Computed values

According to RPBE on r2SCAN geometries, solute Ge atoms in tetragonal Ru2Al3 (I4/mmm) (rich limits from the elemental reference phases or the onset of spontaneous vacancy formation, neglecting secondary compound phases) (remark: the same calculation in r2SCAN missed its lab check; this route is in doubt) has a Q (V_Ru mechanism, equilibrium, Ru-rich, from the most stable site) of 7.66 eV, an equilibrium activation energy for diffusion by the Al vacancy mechanism, relative to its most stable site (Ru-rich limit) of 2.50 eV, an equilibrium activation energy for diffusion by the Ru vacancy mechanism, relative to its most stable site (Al-rich limit) of 3.17 eV and a Q (V_Al mechanism, equilibrium, Al-rich, from the most stable site) of 3.62 eV.